Computed values

Formula	Space group	Case	Functional	Remark	Result	experiment
Be₃CdS₂Se₂	R3m	-	SevenNet-l3i5 (machine-learned potential)	-	bulk modulus B_0 75 GPa	-
RuCuGa2	P4/mmm	-	PET-MAD-S 1.6 (machine-learned potential)	-	formation energy -0.28 eV/atom	-
LuPSeZr	R3m	-	DFT-PBEsol	-	formation energy -1.55 eV/atom	-
α-As₂Te₃	C2/m	ε = -4.5% along [001], all other strain components zero	DFT (LDA)	doubtful: the gap is so narrow that the bands may be crossed or inverted	theoretical band-gap energy 0.12 eV	unstrained As2Te3 (C2/m): band gap 1.0 eV (298 K)